formula	space group	theory	remark	E$_{mix}$ (ref. MgZnGeO$_4$ and MgZnSiO$_4$, both C2/m) [meV atom⁻¹]
Mg2Zn2SiGeO8	Cm	LDA	doubtful: it includes the strain energy of another functional's geometry	0.820